Simulation summary

transition-state theory on r²SCAN+rVV10 predicts that the reaction OH* + AcOH → OAc* + H2O (AcOH = acetic acid) on amorphous TiO₂ surface with an OH density of 4.1 nm⁻² (1.46 nm² periodic slab, gas held at 10 Pa) (remark: not checked against measurements; one patch of a glass that a learned potential made) has an E_A (Arrhenius) for volatile product desorption at 250 °C of 0.44 eV, a log10 of the prefactor of desorption of the gaseous product in s⁻¹ at 250 °C of 16.7 and a log10 of the rate coefficient for desorption of the gaseous product in s⁻¹ at 250 °C of 12.4.
transition-state theory on r²SCAN+rVV10 gives the reaction C2H2N3* + H* → triazole at a full inhibitor layer of 1,2,4-triazole (bound by triazole + NH2* → C2H2N3* + NH3; 3.4 per nm²) on amorphous Si₃N₄ with surface densities of 4.3 NH₂ and 4.3 NH per nm² (simulation cell cross-section 1.16 nm²) (remark: this method missed its lab check on layers' densities and losses; its edge-sharing tetrahedra may be unusually reactive; one patch of a glass that a learned potential made; the slab has a lower form) an E_A (Arrhenius) for volatile product desorption at 250 °C of 1.96 eV, a log10 of the prefactor of desorption of the gaseous product in s⁻¹ at 250 °C of 18.0 and a log10 of the rate coefficient for desorption of the gaseous product in s⁻¹ at 250 °C of -0.8.
transition-state theory on HSE06-D3(BJ)//r²SCAN+rVV10 gives the reaction C2H5S* + H2 → EtSH + H* at a full inhibitor layer of ethanethiol (bound by EtSH + OH* → C2H5S* + H2O; 4.5 per nm²) on amorphous Al2O3 with 7.2 OH per nm² (1.11 nm² cell, gas at 10 Pa) (remark: r2SCAN+rVV10 missed its lab check on layers' densities and losses; one patch of a glass that a learned potential made; the slab has a lower form) an E_A (Arrhenius) for volatile product desorption at 250 °C of 0.70 eV and a log10 of the rate coefficient for desorption of the gaseous product in s⁻¹ at 250 °C of 9.9.
transition-state theory on ωB97M-V//r²SCAN+rVV10 predicts that the reaction O-H* + Zr(NMe2)4 → O-Zr(NMe2)3* + HNMe2 (Zr(NMe2)4 = tetrakis(dimethylamido)zirconium) on methylated amorphous SiO2 (a model of SiOCH), with 2.8 Si-CH3 and 1.4 OH per nm² (1.45 nm² cell, gas at 10 Pa) (remark: not checked against measurements; an upper limit; one patch of a glass that a learned potential made; the slab may have a lower form) has an E_A (Arrhenius) for volatile product desorption at 250 °C of 0.68 eV and a log10 of the rate coefficient for desorption of the gaseous product in s⁻¹ at 250 °C of 11.0.
transition-state theory on HSE06-D3(BJ)//r²SCAN+rVV10 gives the reaction [C4H9S]* + MoO2Cl2 → Cl* + [C4H9S]MoO2Cl at a full inhibitor layer of butanethiol (bound by BuSH → C4H9S* + H*; 0.8 per nm²) on bare amorphous HfO₂ substrate (1.19 nm² periodic slab, gas held at 10 Pa) (remark: not checked against measurements; in the adsorbed product the ligand only bridges to the surface; one patch of a glass that a learned potential made; with estimated vibrations) an E_A (Arrhenius) for volatile product desorption at 400 °C of 1.63 eV and a log10 of the rate coefficient for desorption of the gaseous product in s⁻¹ at 400 °C of 8.1.
transition-state theory on optB88-vdW//r²SCAN+rVV10 predicts that the reaction RuCpEt(CO)2 → Ru(C5H5)Et(CO)* + CO (RuCpEt(CO)2 = dicarbonyl(cyclopentadienyl)(ethyl)ruthenium) on (3 NH₂ + 1 NH₃) per 4 top Al atoms on AlN(0001) (1.00 nm² periodic slab, gas held at 10 Pa) (remark: not checked against measurements; the polar slab has an unscreened field) has an E_A (Arrhenius) for volatile product desorption at 250 °C of 0.16 eV and a log10 of the rate coefficient for desorption of the gaseous product in s⁻¹ at 250 °C of 12.0.
transition-state theory on optB88-vdW//r²SCAN+rVV10 gives the reaction C4H9S* + H2 → BuSH + H* at a full inhibitor layer of butanethiol (bound by BuSH + OH* → C4H9S* + H2O; 3.0 per nm²) on hydroxylated ZrO₂(-111) in the monoclinic phase, with 4.5 bridging OH/nm² (1.33 nm² periodic slab, gas held at 10 Pa) (remark: r2SCAN+rVV10 missed its lab check on layers' densities and losses; the reference surface relaxed to a lower form; the surface rearranged as it relaxed) an E_A (Arrhenius) for volatile product desorption at 250 °C of 1.20 eV and a log10 of the rate coefficient for desorption of the gaseous product in s⁻¹ at 250 °C of 6.1.
transition-state theory on HSE06-D3(BJ)//r²SCAN+rVV10 gives the reaction O-H* + Ru(EtCp)2 → O-Ru(EtCp)* + EtCpH (Ru(EtCp)2 = bis(ethylcyclopentadienyl)ruthenium) at a full inhibitor layer of trimethoxy(propyl)silane (bound by Si(nPr)(OMe)3 + H* → SiC5H13O2* + CH4O; 2.0 per nm²), less one molecule per cell, on amorphous WO3 with 4.1 OH per nm² (a model of tungsten's native oxide) (1.46 nm² cell, gas at 10 Pa) (remark: not checked against measurements; one patch of a glass that a learned potential made; with estimated vibrations) an E_A (Arrhenius) for volatile product desorption at 250 °C of 0.79 eV and a log10 of the rate coefficient for desorption of the gaseous product in s⁻¹ at 250 °C of 12.0.
transition-state theory on r²SCAN+rVV10 gives the reaction Si-H* + SiH3Cl → Si-Cl* + SiH4 on Si(110) surface with each topmost Si atom capped by one hydrogen atom (1.25 nm² periodic slab, gas held at 10 Pa) (remark: not checked against measurements) an E_A (Arrhenius) for volatile product desorption at 250 °C of 0.00 eV, a log10 of the prefactor of desorption of the gaseous product in s⁻¹ at 250 °C of 12.7 and a log10 of the rate coefficient for desorption of the gaseous product in s⁻¹ at 250 °C of 12.6.
transition-state theory on rev-vdW-DF2//r²SCAN+rVV10 predicts that the reaction Ru(EtCp)2 → C14H17Ru* + H* (by C-H scission, and then H2O leaves to the gas; Ru(EtCp)2 = bis(ethylcyclopentadienyl)ruthenium) at a full inhibitor layer of (dimethylamino)trimethylsilane (bound by SiMe3(NMe2) + H* → SiC3H9* + C2H7N; 2.8 per nm²) on Cu₂O(100) with 5.6 bridging OH per 100 Å² (model for the native oxide on copper) (1.43 nm² periodic slab, gas held at 10 Pa) (remark: not checked against measurements; a surface atom is drawn up, over an unknown barrier; with estimated vibrations) has an E_A (Arrhenius) for volatile product desorption at 250 °C of 1.15 eV and a log10 of the rate coefficient for desorption of the gaseous product in s⁻¹ at 250 °C of 5.4.
transition-state theory on r²SCAN+rVV10 predicts that the reaction [C5H4N]* + Mo(CO)6 → [C5H4N]Mo(CO)5* + CO at a full inhibitor layer of pyridine (bound by pyridine → C5H4N* + ½ H2; 4.6 per nm²) on clean molybdenum (110) surface (1.54 nm² periodic slab, gas held at 10 Pa) (remark: not checked against measurements; with estimated vibrations) has an E_A (Arrhenius) for volatile product desorption at 250 °C of 0.86 eV, a log10 of the prefactor of desorption of the gaseous product in s⁻¹ at 250 °C of 19.0 and a log10 of the rate coefficient for desorption of the gaseous product in s⁻¹ at 250 °C of 10.7.
transition-state theory on r²SCAN+rVV10 predicts that the reaction CHO2* + H2O → HCOOH + OH* at a full inhibitor layer of HCOOH (bound by HCOOH → CHO2* + ½ H2; 6.7 per nm²) on bare Cu(111) (1.48 nm² cell, gas at 10 Pa) (remark: this method missed its lab check on layers' densities and losses) has an E_A (Arrhenius) for volatile product desorption at 250 °C of 0.48 eV, a log10 of the prefactor of desorption of the gaseous product in s⁻¹ at 250 °C of 17.4, a log10 of the rate coefficient for desorption of the gaseous product in s⁻¹ at 250 °C of 12.7 and a decadic logarithm of the reaction probability per incident molecule at 250 °C of -2.3.
transition-state theory on rev-vdW-DF2//r²SCAN+rVV10 predicts that the reaction OH* + BuSH → SBu* + H2O (BuSH = butanethiol) on amorphous Ta₂O₅ surface with an OH density of 4.7 nm⁻² (1.27 nm² periodic slab, gas held at 10 Pa) (remark: not checked against measurements; one patch of a glass that a learned potential made; the slab has a lower form) has an E_A (Arrhenius) for volatile product desorption at 250 °C of 0.54 eV and a log10 of the rate coefficient for desorption of the gaseous product in s⁻¹ at 250 °C of 10.7.
transition-state theory on r²SCAN+rVV10 predicts that the reaction [C2H5O]* + Ru(tmm)(CO)3 → [C2H5O]Ru(tmm)(CO)2* + CO (Ru(tmm)(CO)3 = tricarbonyl(trimethylenemethane)ruthenium) at a full inhibitor layer of ethanol (bound by EtOH → C2H5O* + ½ H2; 5.7 per nm²), less one molecule per cell, on bare Ru(0001) (1.57 nm² cell, gas at 10 Pa) (remark: not checked against measurements; with estimated vibrations) has an E_A (Arrhenius) for volatile product desorption at 250 °C of 0.66 eV, a log10 of the prefactor of desorption of the gaseous product in s⁻¹ at 250 °C of 14.6 and a log10 of the rate coefficient for desorption of the gaseous product in s⁻¹ at 250 °C of 8.3.